First-principles data

InSeCl (space group Cm) by HSE06+D3 -> computed band gap 2.74 eV
Bi2 Na3 Nd1 (space group No. 164) by PET-OMat -> rise of pressure for each kelvin at fixed volume and 300 K by a learned potential 2.84 MPa/K
TaS (space group P-6m2) by phonons alone in PBEsol, at 300 K -> mean free path of electrons at 300 K 3.7 nm
Ba1 H6 K1 Sc1 (space group No. 174) by r2SCAN+rVV10 -> density 3.14 g/cm³, cohesive energy 2.90 eV/atom
Ge1 Hf2 Te2 (space group No. 166) by phonons alone in PBEsol, at 300 K -> mean free path of electrons at 300 K 13.4 nm
B1 H5 Li3 P1 (space group No. 8) by DFT (r2SCAN) -> density 1.06 g/cm³, energy above competing phases 12 meV/atom, cohesive energy 3.03 eV/atom
Zr3CdAl (space group P2/m) by a learned potential, on a structure that the potential relaxed and DFT didn't -> volume by a learned potential, on a structure that it relaxed and DFT didn't 20.61 Å³ per atom, formation energy by a learned potential, on a structure that it relaxed and DFT didn't -0.230 eV per atom, energy above rivals by a learned potential, on a structure that it relaxed and DFT didn't 72 meV per atom
Rb2 S4 Te1 Zn2 (space group No. 12) by r2SCAN+rVV10 -> energy of formation -0.90 eV per atom